First-principles data

formula & space group & method & remark & result \\
\hline
Ti$_{4}$Nb$_{4}$Se$_{3}$S & No. 107 & vdW-DF-cx & doubtful: it includes the strain energy of another functional's geometry & ΔE$_{mix}$ vs. P4/nmm TiNbSe and P4/nmm TiNbS 4.052 meV per atom \\
SrCdF$_{4}$ & No. 36 & DFT-r2SCAN & - & average high-frequency dielectric constant 2.289; directionally averaged long-wavelength refractive index 1.513 \\
ScTiAl4 & F-43m & PET-OMat-S (machine-learned potential) & - & lowest Γ-point phonon frequency excluding acoustic modes (imaginary reported as negative) 140.4 cm^-1 \\
gamma-TiAl & P4/mmm & PET-MAD-S 1.6 (machine-learned potential) & - & lowest Γ-point phonon frequency excluding acoustic modes (imaginary reported as negative) 293.9 cm^-1 \\